{"formula": "SiO2-covered 4H-SiC(11-20)", "case": "O atom (bonded to 1 C at 1.45 Å and 1 Si at 1.68 Å with an angle of 118°; 2.3 Å from the defect's centre; 0.5 Å into the amorphous SiO2 from the interface) at an O vacancy (charge 0; 0.6 Å into the amorphous SiO2 from the interface) in a stack", "xc": "HSE06", "remark": "one small model of the interface", "intrinsic-atomic-orbital (IAO) charge of O (ground state) [e]": -0.65}
{"formula": "N3Nb4", "sg": "I4/mmm", "case": "vacancy-mediated La diffusion, Nb-site species + V_Nb pair, chemical-potential range cut off by elemental precipitation or spontaneous vacancies, stability against other compounds not imposed", "xc": "RPBE on r2SCAN geometries", "remark": "the same calculation in r2SCAN missed its lab check; diffusion in real samples may be far faster", "activation energy of diffusion with equilibrium vacancies (Nb-rich) [eV]": 4.37, "activation energy of diffusion with equilibrium vacancies (N-rich) [eV]": 3.00}
{"formula": "hydroxylated α-Al2O3(0001) (15.3 bridging OH/nm²)", "case": "band of the O-H stretch of hydrogen-bonded OH bonded to two Al (one mode per cell) at the reacting site after the step Ru(dmbd)(CO)3 → Ru(dmbd)(CO)2* + CO (dmbd = 2,3-dimethylbutadiene), 1.4 nm² surface cell", "xc": "rev-vdW-DF2", "remark": "the product may have lower forms", "mean length of the stretching bonds [Å]": 0.977}
{"formula": "Mg at the coincidence boundary between Cu (111) and 3C-SiC (-1-1-1) terminated by C", "case": "lowest-energy site, one solute atom per 0.72 nm², 13:9 surface unit cell match, twist angle 13.9°, SiC strain -1.4% and -1.4%", "xc": "r2SCAN", "remark": "an idealized interface, with no sites tried inside the SiC", "shortest Mg-C distance from the solute [Å]": 2.26, "shortest Mg-Cu distance from the solute [Å]": 2.50, "shortest Mg-Si distance from the solute [Å]": 2.72, "Bader charge of the Mg solute [e]": 1.65, "Voronoi volume of the Mg solute [Å³]": 11.7}
{"formula": "theta-tantalum mononitride", "case": "(Zr_Ta + V_Ta) complex, in the lowest-lying minimum on its diffusion path", "xc": "PBEsol", "remark": "not checked against measurements", "local moment on the solute [μB]": 0.0, "change in the total moment from the defect [μB]": 0.0}
{"formula": "HfO2 (amorphous, 6.7 surface OH per nm²)", "case": "Br atom (bonded to Hf of the surface; accepting an H bond from O) of reacted SiBr4 (split into Br3Si (on O) and Br (on Hf)), at a coverage of 0.84/nm²", "xc": "PBEsol ΔSCF on r2SCAN+rVV10 geometries", "remark": "its lab check passed, but had no case like this; one small patch, and a learned potential made the glass; other products may be lower", "core-level Br 3d5/2 binding energy (from the vacuum level of the adsorbate-free surface, calibrated to one measured line) [eV]": 72.82}
{"formula": "4H-carborundum", "case": "point defect Ru_Si, at the h site of Si, total magnetic moment 1 μ_B for q = +1 and 0 μ_B for q = 0", "xc": "HSE06", "transition level above valence band (+1/0) [eV]": 0.71, "transition level below conduction band (+1/0) [eV]": 2.43}
{"formula": "(101) surface of α-cristobalite SiO2 with 4.9 Q³ silanols/nm²", "case": "loss peak (mostly the O-H stretch of weakly hydrogen-bonded OH bonded to Si; the lower in wavenumber of 2 such) in the infrared difference spectrum (after less before, reacting groups only, field normal to the surface, 20 cm-1 line width) of the step O-H* + Ru(EtCp)(dmpd) → O-Ru(dmpd)* + EtCpH (dmpd = 2,4-dimethylpentadienyl), 1.6 nm² surface cell", "xc": "r2SCAN+rVV10", "remark": "such values missed their lab check in r2SCAN+rVV10; the product may have lower forms", "harmonic wavenumber [cm-1]": 3697}